With r2SCAN with HSE06 band edges + a polaron self-interaction correction, we obtain for a Sr-for-Hf substitution in ordered Hf0.5Zr0.5O2 in Cmmm a zero-phonon line for electron capture in charge state -1 of 4.44 eV, a Franck-Condon shift dFC for capture of an electron by a center of charge -1 of 1.29 eV, an average vibrational quantum for electron capture by a centre of charge -1 of 50 meV, a Huang–Rhys factor (lower bound) for electron capture in the -1 charge state of 25.6, a classical nonradiative multiphonon (NMP) barrier for electron capture in charge state -1 of 1.93 eV and a free-to-bound emission linewidth at 300 K (electron capture in charge state -1) of 0.69 eV.
Calculations on interstitial W in rhombohedral BaTiO3 in R3m with DD-RSH-CAM (remark: a lower state may be missing; an unsure finite-size correction; the guest may have taken a host atom's site; this method missed its lab check on levels) yield a zero-phonon line for electron capture in charge state +6 of 2.62 eV, a Franck-Condon shift dFC for capture of an electron by a center of charge +6 of 1.67 eV, a vertical emission energy for radiative electron capture by the +6 state of 0.95 eV and a free-to-bound emission linewidth at 300 K (electron capture in charge state +6) of 0.80 eV.
Calculations on interstitial Mo in zinc-blende InAs in F-43m with DFT-HSE06 (remark: a lower state may be missing; a charge may not be stable; this method missed its lab check on levels) yield a ZPL energy for hole capture by the +1 charge state of 0.23 eV.
With DFT-HSE06, we obtain for interstitial Ni in zinc-blende ZnS (remark: a lower state may be missing; this method missed its lab check on levels) a ZPL energy for hole capture by the 0 charge state of 2.27 eV, a reorganization energy for hole capture by the q = 0 defect of 0.49 eV, a mean phonon energy Eph for capture of a hole by the 0 charge state of 23 meV, a lower bound to the Huang-Rhys S factor for hole capture at a centre in charge state 0 of 21.6, a classical barrier for nonradiative hole capture in charge state 0 of 1.62 eV and a free-to-bound emission peak (radiative hole capture, initial q = 0) of 1.78 eV.
With r2SCAN with HSE06 band edges, we obtain for a Pt-for-Zn substitution in ordered Mg0.5Zn0.5O in Pmc2_1 (ordered alloy) a ZPL energy for hole capture by the 0 charge state of 2.37 eV, a reorganization energy for hole capture by the q = 0 defect of 1.22 eV and a classical barrier for nonradiative hole capture in charge state 0 of 0.27 eV.
Calculations on a Pt-for-In substitution in ordered In0.125Al0.875N in Cm (ordered alloy) with DFT-HSE06 yield a ZPL energy for hole capture by the -1 charge state of 2.74 eV, a reorganization energy for hole capture by the q = -1 defect of 0.71 eV, a mean phonon energy Eph for capture of a hole by the -1 charge state of 59 meV, a lower bound to the Huang-Rhys S factor for hole capture at a centre in charge state -1 of 12.2, a classical barrier for nonradiative hole capture in charge state -1 of 1.44 eV and a free-to-bound emission peak (radiative hole capture, initial q = -1) of 2.03 eV.
With DD-RSH-CAM, we obtain for a Sr-for-Sn substitution in cassiterite (tin(IV) oxide) a zero-phonon line for electron capture in charge state 0 of 2.13 eV, a Franck-Condon shift dFC for capture of an electron by a center of charge 0 of 1.33 eV, an average vibrational quantum for electron capture by a centre of charge 0 of 49 meV, a Huang–Rhys factor (lower bound) for electron capture in the 0 charge state of 27.2, a classical nonradiative multiphonon (NMP) barrier for electron capture in charge state 0 of 0.12 eV and a vertical emission energy for radiative electron capture by the 0 state of 0.80 eV.
Calculations on interstitial Fe in gallium(III) antimonide with r2SCAN+rVV10 with HSE06 band edges (remark: an unsure finite-size correction; a lower state may be missing) yield a ZPL energy for hole capture by the 0 charge state of 0.71 eV.
With DFT-HSE06, we obtain for Cu on Zn's site in MgZnSe2 in P-4m2 (an ordered alloy) (remark: this method missed its lab check on levels) a zero-phonon line for electron capture in charge state 0 of 1.93 eV, a Franck-Condon shift dFC for capture of an electron by a center of charge 0 of 0.26 eV, an average vibrational quantum for electron capture by a centre of charge 0 of 31 meV, a Huang–Rhys factor (lower bound) for electron capture in the 0 charge state of 8.3, a classical nonradiative multiphonon (NMP) barrier for electron capture in charge state 0 of 2.70 eV and a vertical emission energy for radiative electron capture by the 0 state of 1.67 eV.
With DFT-HSE06, we obtain for a Ce-for-Mg substitution in magnesium aluminium oxide spinel in Fd-3m (remark: not checked against measurements) a zero-phonon line for electron capture in charge state +2 of 4.56 eV, a Franck-Condon shift dFC for capture of an electron by a center of charge +2 of 1.17 eV, an average vibrational quantum for electron capture by a centre of charge +2 of 97 meV, a Huang–Rhys factor (lower bound) for electron capture in the +2 charge state of 12.1, a classical nonradiative multiphonon (NMP) barrier for electron capture in charge state +2 of 2.45 eV and a vertical emission energy for radiative electron capture by the +2 state of 3.39 eV.
With DFT-HSE06, we obtain for a vanadium-for-Sc substitution in ordered Sc0.125Al0.875N in Cm (ordered alloy) (remark: this method missed its lab check on levels) a zero-phonon line for electron capture in charge state +1 of 2.76 eV, a Franck-Condon shift dFC for capture of an electron by a center of charge +1 of 0.80 eV, an average vibrational quantum for electron capture by a centre of charge +1 of 95 meV, a Huang–Rhys factor (lower bound) for electron capture in the +1 charge state of 8.4, a classical nonradiative multiphonon (NMP) barrier for electron capture in charge state +1 of 1.20 eV and a vertical emission energy for radiative electron capture by the +1 state of 1.96 eV.
Calculations on a P-for-Al substitution in ordered In0.25Al0.75As in P-43m (ordered alloy) with r2SCAN with HSE06 band edges yield a ZPL energy for hole capture by the 0 charge state of 1.12 eV, a reorganization energy for hole capture by the q = 0 defect of 0.15 eV, a mean phonon energy Eph for capture of a hole by the 0 charge state of 31 meV, a lower bound to the Huang-Rhys S factor for hole capture at a centre in charge state 0 of 4.8, a classical barrier for nonradiative hole capture in charge state 0 of 1.58 eV and a photoluminescence linewidth at 300 K for recombination of a valence-band hole with the defect in charge state 0 of 0.22 eV.
With DD-RSH-CAM, we obtain for interstitial C in ferroelectric lithium metatantalate (remark: a lower state may be missing; a charge may not be stable; this method missed its lab check on levels) a ZPL energy for hole capture by the -1 charge state of 5.13 eV, a reorganization energy for hole capture by the q = -1 defect of 1.26 eV, a mean phonon energy Eph for capture of a hole by the -1 charge state of 98 meV, a lower bound to the Huang-Rhys S factor for hole capture at a centre in charge state -1 of 12.8, a classical barrier for nonradiative hole capture in charge state -1 of 2.97 eV and a free-to-bound emission peak (radiative hole capture, initial q = -1) of 3.87 eV.
With DFT-HSE06, we obtain for a Cu-for-Si substitution in silicon carbodiimide nitride in Aea2 (remark: this method missed its lab check on levels) a zero-phonon line for electron capture in charge state -1 of 3.71 eV, a Franck-Condon shift dFC for capture of an electron by a center of charge -1 of 0.74 eV, an average vibrational quantum for electron capture by a centre of charge -1 of 113 meV, a classical nonradiative multiphonon (NMP) barrier for electron capture in charge state -1 of 2.96 eV, a vertical emission energy for radiative electron capture by the -1 state of 2.97 eV and a free-to-bound emission linewidth at 300 K (electron capture in charge state -1) of 0.69 eV.
Calculations on a Rh-for-Pb substitution in ordered PbZr0.5Ti0.5O3 in R3m (Wyckoff 3a site, 9-fold coordinated by O, mean neighbour distance 2.77 Å) with r2SCAN with HSE06 band edges (remark: a charge may not be stable) yield a zero-phonon line for electron capture in charge state 0 of 2.15 eV, a Franck-Condon shift dFC for capture of an electron by a center of charge 0 of 0.63 eV, an average vibrational quantum for electron capture by a centre of charge 0 of 44 meV, a classical nonradiative multiphonon (NMP) barrier for electron capture in charge state 0 of 0.92 eV and a free-to-bound emission linewidth at 300 K (electron capture in charge state 0) of 0.47 eV.
Calculations on interstitial Ru in ordered AlSb0.75As0.25 in P-43m (ordered alloy) with r2SCAN+rVV10 with HSE06 band edges (remark: a lower state may be missing) yield a ZPL energy for hole capture by the 0 charge state of 0.74 eV, a reorganization energy for hole capture by the q = 0 defect of 0.12 eV, a mean phonon energy Eph for capture of a hole by the 0 charge state of 26 meV, a lower bound to the Huang-Rhys S factor for hole capture at a centre in charge state 0 of 4.4, a classical barrier for nonradiative hole capture in charge state 0 of 0.84 eV and a photoluminescence linewidth at 300 K for recombination of a valence-band hole with the defect in charge state 0 of 0.19 eV.
Calculations on a Re-for-Hf substitution in 1T-hafnium(IV) sulfide in P-3m1 with r2SCAN+rVV10 with HSE06 band edges (remark: a charge may not be stable) yield a ZPL energy for hole capture by the -1 charge state of 1.50 eV, a reorganization energy for hole capture by the q = -1 defect of 0.32 eV, a mean phonon energy Eph for capture of a hole by the -1 charge state of 27 meV, a lower bound to the Huang-Rhys S factor for hole capture at a centre in charge state -1 of 11.8, a classical barrier for nonradiative hole capture in charge state -1 of 1.06 eV and a photoluminescence linewidth at 300 K for recombination of a valence-band hole with the defect in charge state -1 of 0.32 eV.
Calculations on interstitial N in zirconium(IV) silicate in I4_1/amd with DD-RSH-CAM (remark: a lower state may be missing; this method missed its lab check on levels) yield a ZPL energy for hole capture by the -1 charge state of 4.13 eV, a reorganization energy for hole capture by the q = -1 defect of 1.95 eV, a mean phonon energy Eph for capture of a hole by the -1 charge state of 68 meV, a lower bound to the Huang-Rhys S factor for hole capture at a centre in charge state -1 of 28.9, a classical barrier for nonradiative hole capture in charge state -1 of 0.61 eV and a free-to-bound emission peak (radiative hole capture, initial q = -1) of 2.17 eV.
With DD-RSH-CAM, we obtain for a Ce-for-Y substitution in Al3N4Y in Cm (ordered alloy) (remark: not checked against measurements) a ZPL energy for hole capture by the 0 charge state of 2.92 eV, a reorganization energy for hole capture by the q = 0 defect of 0.82 eV, a mean phonon energy Eph for capture of a hole by the 0 charge state of 85 meV, a lower bound to the Huang-Rhys S factor for hole capture at a centre in charge state 0 of 9.6, a classical barrier for nonradiative hole capture in charge state 0 of 1.35 eV and a free-to-bound emission peak (radiative hole capture, initial q = 0) of 2.10 eV.
With DD-RSH-CAM, we obtain for an Au-for-Mo substitution in molybdenite (moly disulfide) in P6_3/mmc a zero-phonon line for electron capture in charge state 0 of 0.70 eV and a vertical emission energy for radiative electron capture by the 0 state of 0.66 eV.
Calculations on a Cu-for-Ga substitution in ordered Ga0.75Al0.25P in P-43m (ordered alloy) with DFT-HSE06 (remark: this method missed its lab check on levels) yield a zero-phonon line for electron capture in charge state -1 of 1.29 eV, a Franck-Condon shift dFC for capture of an electron by a center of charge -1 of 0.16 eV, an average vibrational quantum for electron capture by a centre of charge -1 of 34 meV, a Huang–Rhys factor (lower bound) for electron capture in the -1 charge state of 4.9, a classical nonradiative multiphonon (NMP) barrier for electron capture in charge state -1 of 1.96 eV and a vertical emission energy for radiative electron capture by the -1 state of 1.13 eV.
With r2SCAN with HSE06 band edges, we obtain for a Pd-for-Zn substitution in ordered inverse spinel dizinc stannate in P4_122 (Wyckoff 4a site, 6-fold coordinated by O, mean neighbour distance 2.13 Å) a ZPL energy for hole capture by the +1 charge state of 1.82 eV, a reorganization energy for hole capture by the q = +1 defect of 1.00 eV, a mean phonon energy Eph for capture of a hole by the +1 charge state of 47 meV, a lower bound to the Huang-Rhys S factor for hole capture at a centre in charge state +1 of 21.4, a classical barrier for nonradiative hole capture in charge state +1 of 0.16 eV and a photoluminescence linewidth at 300 K for recombination of a valence-band hole with the defect in charge state +1 of 0.60 eV.
With DFT-HSE06, we obtain for a K-for-Ca substitution in calcium difluoride in Fm-3m (remark: not checked against measurements) a zero-phonon line for electron capture in charge state 0 of 8.37 eV, a Franck-Condon shift dFC for capture of an electron by a center of charge 0 of 3.02 eV, an average vibrational quantum for electron capture by a centre of charge 0 of 57 meV, a Huang–Rhys factor (lower bound) for electron capture in the 0 charge state of 52.6, a classical nonradiative multiphonon (NMP) barrier for electron capture in charge state 0 of 2.37 eV and a vertical emission energy for radiative electron capture by the 0 state of 5.35 eV.
With DD-RSH-CAM, we obtain for a N-for-Se substitution in ordered Mg0.25Zn0.75Se in P-43m (ordered alloy) (remark: a lower state may be missing; this method missed its lab check on levels) a zero-phonon line for electron capture in charge state 0 of 2.73 eV, a Franck-Condon shift dFC for capture of an electron by a center of charge 0 of 2.11 eV, an average vibrational quantum for electron capture by a centre of charge 0 of 15 meV, a Huang–Rhys factor (lower bound) for electron capture in the 0 charge state of 136.4 and a classical nonradiative multiphonon (NMP) barrier for electron capture in charge state 0 of 0.05 eV.
With DD-RSH-CAM, we obtain for an Ir-for-Cd substitution in cadmium(II) telluride a ZPL energy for hole capture by the -1 charge state of 1.68 eV, a reorganization energy for hole capture by the q = -1 defect of 0.30 eV, a mean phonon energy Eph for capture of a hole by the -1 charge state of 12 meV, a lower bound to the Huang-Rhys S factor for hole capture at a centre in charge state -1 of 25.5, a classical barrier for nonradiative hole capture in charge state -1 of 1.62 eV and a free-to-bound emission peak (radiative hole capture, initial q = -1) of 1.39 eV.
With DD-RSH-CAM, we obtain for interstitial Co in ordered ZnSe0.25S0.75 in P-43m (ordered alloy) (remark: a lower state may be missing; this method missed its lab check on levels) a zero-phonon line for electron capture in charge state +2 of 1.86 eV, a Franck-Condon shift dFC for capture of an electron by a center of charge +2 of 0.79 eV, a vertical emission energy for radiative electron capture by the +2 state of 1.07 eV and a free-to-bound emission linewidth at 300 K (electron capture in charge state +2) of 0.49 eV.
Calculations on Ta on Zn's site in MgZn7Se8 in F-43m (an ordered alloy, on the 4b site with 4 Se neighbours at a mean 2.47 Å) with r2SCAN with HSE06 band edges yield a zero-phonon line for electron capture in charge state +2 of 1.56 eV, a Franck-Condon shift dFC for capture of an electron by a center of charge +2 of 0.26 eV, an average vibrational quantum for electron capture by a centre of charge +2 of 23 meV, a Huang–Rhys factor (lower bound) for electron capture in the +2 charge state of 11.2, a classical nonradiative multiphonon (NMP) barrier for electron capture in charge state +2 of 1.66 eV and a free-to-bound emission linewidth at 300 K (electron capture in charge state +2) of 0.28 eV.
With r2SCAN with HSE06 band edges, we obtain for a Cd-for-B substitution in cubic boron monoarsenide in F-43m (remark: not converged with the cell's size; this method missed its lab check on levels) a zero-phonon line for electron capture in charge state 0 of 1.18 eV, a Franck-Condon shift dFC for capture of an electron by a center of charge 0 of 0.12 eV, an average vibrational quantum for electron capture by a centre of charge 0 of 70 meV, a Huang–Rhys factor (lower bound) for electron capture in the 0 charge state of 1.7, a classical nonradiative multiphonon (NMP) barrier for electron capture in charge state 0 of 2.44 eV and a free-to-bound emission linewidth at 300 K (electron capture in charge state 0) of 0.23 eV.
With r2SCAN+rVV10 with HSE06 band edges, we obtain for Re on As's site in As2Se3 in C2/m (on the 4i site with 6 Se neighbours at a mean 2.68 Å) (remark: this method missed its lab check on levels) a ZPL energy for hole capture by the -1 charge state of 0.77 eV, a reorganization energy for hole capture by the q = -1 defect of 0.34 eV and a classical barrier for nonradiative hole capture in charge state -1 of 0.13 eV.
Calculations on interstitial Mn in ordered Ga0.125Al0.875N in Cm (ordered alloy) with DD-RSH-CAM (remark: a lower state may be missing; this method missed its lab check on levels) yield a ZPL energy for hole capture by the +1 charge state of 4.37 eV, a reorganization energy for hole capture by the q = +1 defect of 0.76 eV, a mean phonon energy Eph for capture of a hole by the +1 charge state of 90 meV, a lower bound to the Huang-Rhys S factor for hole capture at a centre in charge state +1 of 8.4, a classical barrier for nonradiative hole capture in charge state +1 of 4.31 eV and a free-to-bound emission peak (radiative hole capture, initial q = +1) of 3.62 eV.
Calculations on Nb on Pb's site in rock-salt PbSe in Fm-3m with DD-RSH-CAM (remark: a less sure level; a charge may not be stable; this method missed its lab check on levels) yield a zero-phonon line for electron capture in charge state +3 of 0.27 eV, a Franck-Condon shift dFC for capture of an electron by a center of charge +3 of 0.19 eV, an average vibrational quantum for electron capture by a centre of charge +3 of 19 meV, a Huang–Rhys factor (lower bound) for electron capture in the +3 charge state of 10.3 and a classical nonradiative multiphonon (NMP) barrier for electron capture in charge state +3 of 0.01 eV.
Calculations on an Au-for-Sb substitution in orthorhombic diantimony triselenide in Pnma (Wyckoff 4c, CN = 6 (Se), d_avg = 2.95 Å) with DD-RSH-CAM (remark: a charge may not be stable) yield a zero-phonon line for electron capture in charge state -1 of 0.74 eV.